Simulation summary

Formula	Symmetry	Case	Theory	Remark	Result
TaLaGe	-	film with its surfaces parallel to the (100) planes, about 8 Å thick (on the ordered crystal's own axes)	GGA-PBEsol	-	WF 3.36 eV
Pd4NiIn5	P4/mmm	-	r²SCAN	-	formation enthalpy -0.47 eV per atom
(100)-oriented Cu₂CoZr surface	I4/mmm	5.4 Å film	GGA-PBEsol	-	avg. NN distance r_NN 2.507 angstrom; film thickness (nucleus to nucleus) 3.645 angstrom; shortest interatomic distance 2.484 angstrom
(10-10)-oriented MgSr₂S₃ surface	P-3m1	14.0 Å film	LDA	-	ionization energy 4.27 eV
Sn₂Mn₃S₂	R-3m	-	GGA-PBEsol	-	maximum atom-resolved spin moment 1.689 μB
1T-VS₂	-	In replacing vanadium, 1 in 9	r²SCAN+D3(BJ)	-	cell parameter a 3.337 angstrom; c lattice constant 5.607 angstrom; mean distance between the dopant and its 6 nearest neighbours 2.541 angstrom; volume change per atom 3.950 %
PdZrHfMg	P4mm	Ti replacing Hf, 1 in 8	r²SCAN	-	cell parameter a 3.257 angstrom; c lattice constant 7.448 angstrom; mean distance between the dopant and its 13 nearest neighbours 3.027 angstrom; volume change per atom -0.816 %
LaTi14Se12	Cm	-	SCAN	-	density of states N(E) averaged over approximately E_F ± 0.4 eV 0.746 states/eV per atom
Cs2Sr4BiSbO10	C2/m	-	GGA-PBEsol	-	formation enthalpy -2.15 eV per atom
W2Mo3S2Se8	Cm	sheet, 1 layer	PET-MAD-S 1.6+D3(BJ) (machine-learned potential)	-	cleavage energy 0.45 J/m²
AlIr₃V₂	P4/mmm	In replacing Al, 1 in 4	BEEF-vdW	-	energy of substitution 2.49 eV
WNbSe₂Te₂	Cm	Bi replacing Se (site 1 of 4), 12.5% Bi	r²SCAN+rVV10	doubtful: the cells may differ in a second way, such as a distortion that only some of them made, so their differences needn't come from the stated change	density of states N(E) averaged over approximately E_F ± 0.4 eV 0.455 states/eV per atom